Compound & Symmetry & Case & Method & Remark & Result \\
\hline
Hf$_{2}$O$_{6}$Te & P2$_{1}$, No. 4 & - & r2SCAN meta-GGA & - & density 8.13 g/cm³; energy relative to competing phases 72 meV/atom; cohesion energy 6.39 eV/atom \\
InNO$_{4}$ & Aem2, No. 39 & - & rev-vdW-DF2 & - & formation energy per atom -0.85 eV/atom \\
FrLaF4 & Pnma & - & r2SCAN meta-GGA & - & density 6.47 g/cm³; energy relative to competing phases -2 meV/atom \\
TaW2Mo2 & P4/nmm & - & r2SCAN meta-GGA & - & density 15.23 g/cm³; energy relative to competing phases 7 meV/atom; cohesion energy 7.15 eV/atom; DOS at E$_{F}$ 0.30 per eV per atom \\
BeMgS$_{2}$ & I-42d, No. 122 & - & r2SCANh & - & calculated E$_{g}$ 4.23 eV \\
L21 AlFe$_{2}$Ti & - & (100) slab & RPBE & on the Fe side of (100), next to Al, Fe and Ti & RPBE energy of N$_{2}$ fragments coadsorbed on neighboring sites -2.12 eV \\
V2O5 & P4/n & - & r2SCAN+rVV10 & - & elastic shear modulus 38 GPa; tensile modulus 86 GPa \\
Cr$_{2}$Si & I4/mmm, No. 139 & - & revTPSS & - & atomic volume 11.2 Å³ per atom \\
Li$_{3}$Cu(C$_{6}$H$_{4}$O$_{3}$N)$_{4}$·4H$_{2}$O & P1, No. 1 & - & r2SCAN meta-GGA & - & high-frequency dielectric constant ε$_{∞}$ (r2SCAN) 3.08 \\
Li$_{13}$N$_{12}$Zn$_{11}$ & P1, No. 1 & neutral vacancy on the N sublattice & DFT (PBEsol) & - & ΔM$_{tot}$ per vacancy 0.00 μB \\
InAlSb2 & P-4m2 & (112) surface & r2SCAN+rVV10 & - & specific surface energy 0.64 J m⁻² \\
Nb$_{3}$Se$_{2}$Te$_{4}$ & C2/m, No. 12 & - & rev-vdW-DF2 & - & density 7.00 g/cm³; energy relative to competing phases 45 meV/atom; DOS at E$_{F}$ 0.45 per eV per atom \\
K2Bi(BO3)(CO3) & R-3m & (0001) surface, against: Si & HSE06, as a correction to r2SCAN+rVV10 & - & HSE06 ionization potential 4.78 eV; electron affinity (EA) from the HSE06 hybrid functional 0.26 eV \\
Ga$_{3}$Ni$_{4}$Si & R3, No. 146 & slab: large & r2SCAN meta-GGA & - & CH$_{3}$ adsorption energy (r2SCAN) 0.47 eV \\
Ti3Ga2Sn & Immm & (100) surface, slab: large & BEEF-vdW, on RPBE's structures & - & H adsorption energy (BEEF-vdW) -0.19 eV; N adsorption energy (BEEF-vdW) -1.19 eV; E$_{ads}$(H) − E$_{ads}$(N) (BEEF-vdW) 1.00 eV \\
As$_{16}$Mg$_{4}$Sn$_{7}$Zn$_{4}$ & P-4, No. 81 & - & r2SCAN+rVV10 & - & density 4.96 g/cm³; energy relative to competing phases 126 meV/atom; cohesion energy 3.02 eV/atom; DOS at E$_{F}$ 0.39 per eV per atom \\